First-principles data

formula, symmetry, case, theory, remark, result
C₂₄H₃₂CuN₄O₆, "P-1, no. 2", "(1 1 1) face, top layer H, then a half-occupied layer of H, C (out of CH), C (out of CH), H, a half-occupied layer of C, C, H, H (out of CH), H (out of CH), C, CO, a half-occupied layer of H and C₂H₃ON, from the bulk band edges", r²SCAN+rVV10, -, electron affinity (EA) 3.54 eV
CaMg₄Ag, "Pmma, no. 51", "(1 0 1) face, top layer a half-occupied layer of Mg, then Ca", r2SCAN meta-GGA, -, electron work function 3.23 eV
Zr₆NiAl₂, "P-62m, no. 189", "(10-10) face, top layer Zr, then Al", r2SCAN meta-GGA, -, outward relaxation of surface Zr atoms relative to the slab center -0.10 Å
Bi₂Mg₄O₉, "P-3c1, no. 165", substitutional Gd on the Bi site, r²SCAN with HSE06 band edges, further charges may be stable; 4f levels left out, E(−1/−2) - E_VBM 2.07 eV; E_CBM - E(−1/−2) 0.78 eV
fluorite-type calcium fluoride, -, "neutral F monovacancy, q = 0, unpaired electrons: 1", RPA+ on HSE06's orbitals, not checked against measurements, formation energy with respect to 1/2 F₂ in the gas phase 7.19 eV
2H-MoS2, P63/mmc, Re on Mo's site next to a vacancy of Mo, HSE06 hybrid DFT, -, net spin magnetic moment m_s at defect charge 0 1 μ_B; net spin magnetic moment m_s at defect charge -1 0 μ_B; net spin magnetic moment m_s at defect charge -2 1 μ_B
Ba3Rh(CN)3, P63/m, "(10-10) surface, ending in N over Ba, from the bulk band edges", HSE06 hybrid DFT, -, ionization energy 2.00 eV
NbS, P-6m2, dilute Se solute, r2SCAN meta-GGA, it replaces S, ΔH_soln (at solute saturation) 0.49 eV; solute relaxation volume 4.5 Å³ per solute atom
Y₃CuO₆, "P-1, no. 2", "(1 1 0) face, top layer O, then O and Y, from the bulk band edges", HSE06 hybrid DFT, -, electron affinity (EA) 4.42 eV
BaPr₂ZnO₅, "I4/mcm, no. 140", "(1 0 2) face, top layer Pr, then O, from the bulk band edges", HSE06 hybrid DFT, 4f levels left out, electron affinity (EA) 0.41 eV
BiSc6S3, P21/m, "(001) surface, ending in Sc over S", r2SCAN meta-GGA, -, electron work function 3.05 eV
Ba₇Zr(BO₃)₆, "R-3, no. 148", substitutional Be on the B site, r²SCAN with HSE06 band edges, -, zero-phonon line energy E_ZPL for capture of an electron by the defect with charge 0 4.41 eV; reorganization energy for electron capture by the q = 0 defect 1.35 eV; avg. phonon energy (e⁻ capture at q = 0) 63 meV; Huang–Rhys factor (lower bound) for electron capture in the 0 charge state 21.6; configuration-coordinate crossing-point barrier for electron capture by the 0 charge state 1.73 eV; peak emission energy E_em for electron capture at charge 0 (if radiative) 3.06 eV
GaAl3P4, P-43m, Mg on Ga's site, HSE06 hybrid DFT, -, E(0/−1) - E_VBM 0.12 eV; E_CBM - E(0/−1) 2.19 eV
Ag₂Zr(SeO₃)₂F₂, "Cmce, no. 64", "(0 1 0) face, top layer AgO, then Se", r2SCAN meta-GGA, -, onset of empty surface states below the bulk CB edge 0.11 eV; mean in-plane tensile surface stress 0.2 N/m
A-type lanthana, -, substitutional Si on the La site paired with substitutional Ge on the La site, HSE06 hybrid DFT, -, E(+2/0) - E_VBM 3.01 eV; E_CBM - E(+2/0) 2.30 eV; E(0/−2) - E_VBM 4.48 eV; E_CBM - E(0/−2) 0.83 eV
C₁₄H₁₀CdO₆, "P2/c, no. 13", -, HSE06 hybrid DFT, -, calculated single-layer band gap 4.43 eV
Y2Mo4O15, P21/c, "(100) surface, ending in half a plane of O over O and MoO, from the bulk band edges", HSE06 hybrid DFT, -, ionization energy 9.53 eV
cubic BAs, F-43m, Be on B's site next to interstitial H, HSE06 hybrid DFT, -, E(0/−2) - E_VBM 1.50 eV; E_CBM - E(0/−2) 0.33 eV
Ba₂Mg(BO₃)₂, "R-3m, no. 166", H interstitial defect, HSE06 hybrid DFT, -, E(+1/−1) - E_VBM 3.44 eV; E_CBM - E(+1/−1) 3.17 eV
PtCuSn2, P-3m1, "(0001) surface, ending in Cu over Sn", r2SCAN meta-GGA, -, electron work function 4.35 eV
weberite-type La₃TaO₇, -, "(0 0 1) face, top layer 2 O, then LaTa, from the bulk band edges", HSE06 hybrid DFT, -, ionization energy 6.66 eV
Zn(N3)2, P21/c, "N vacancy, site 4e at 0.41 0.57 0.82", r²SCAN+rVV10 with HSE06 band edges, -, number of unpaired electrons in the +1 charge state 0.00; number of unpaired electrons in the 0 charge state 1; number of unpaired electrons in the -1 charge state 0.00
defect chalcopyrite zinc aluminum selenide, -, "Zn-on-Al antisite, crystallographic site 2b, atomic coordinates (0, 0, 0.5)", r²SCAN with HSE06 band edges, further charges may be stable, E(0/−1) - E_VBM 0.83 eV; E_CBM - E(0/−1) 2.46 eV
MgZn₇O₈, "Cm, no. 8", "substitutional N on the O site, Wyckoff site 2a, x = 0.28, y = 0, z = 0.67", r²SCAN with HSE06 band edges, -, number of unpaired electrons in the +1 charge state 2; number of unpaired electrons in the 0 charge state 1; number of unpaired electrons in the -1 charge state 0.00
Ag2ZnSiS4, Pc, "Ag vacancy, site 2a at 0 0.15 0, in the growth that favours it most", r²SCAN with HSE06 band edges, -, formation energy E_f of the defect with charge +1 for a Fermi level at the top of the valence band 1.53 eV; formation energy E_f of the defect with charge 0 for a Fermi level at the top of the valence band 1.27 eV; formation energy E_f of the defect with charge -1 for a Fermi level at the top of the valence band 1.44 eV
Ba(OH)I, Pnma, "N on O's site, in the growth that favours it most", r²SCAN+rVV10 with HSE06 band edges, -, formation energy (E_F = E_g/2) 3.23 eV
NH₄V(NH₃)O(PO₄), "P2₁, no. 4", "(1 0 0) face, top layer H, then H and H, from the bulk band edges", r²SCAN+U+rVV10, -, ionization energy 4.56 eV
Mg₄Pt₁₅Sb, "P4/mmm, no. 123", "neutral Pt monovacancy, Pt-rich growth conditions, 1c site at fractional coordinates (0.5, 0.5, 0)", r2SCAN meta-GGA, -, unrelaxed defect formation energy 0.48 eV; ΔM_tot 0.0 μ_B
CaZn2, P63/mmc, dilute Al solute, r2SCAN meta-GGA, it replaces Zn; with a chemical potential of -0.34 eV for the replaced atom, impurity solution energy relative to its pure element -0.54 eV
Ca2CrNbO6, P21/c, "(10-1) surface, ending in 2 O over O", r²SCAN+U, -, γ_surf 1.53 J/m2
monoclinic hafnia, -, substitutional N on the O site paired with substitutional F on the O site, r2SCAN meta-GGA, -, metastable E(+5/+4) - E_VBM 0.29 eV; metastable E(+4/+3) - E_VBM 0.17 eV; metastable E(+3/+2) - E_VBM 0.81 eV; metastable E(+2/+1) - E_VBM 0.78 eV; metastable E(+1/0) - E_VBM 0.53 eV
RbNaS, "P4/nmm, no. 129", "substitutional N on the S site, optimal growth conditions for forming the defect", r²SCAN+rVV10 with HSE06 band edges, -, formation energy E_f of the defect with charge +3 for a Fermi level at the top of the valence band 1.31 eV; formation energy E_f of the defect with charge +2 for a Fermi level at the top of the valence band 0.94 eV; formation energy E_f of the defect with charge +1 for a Fermi level at the top of the valence band 1.26 eV; formation energy E_f of the defect with charge 0 for a Fermi level at the top of the valence band 2.40 eV; formation energy E_f of the defect with charge -1 for a Fermi level at the top of the valence band 5.25 eV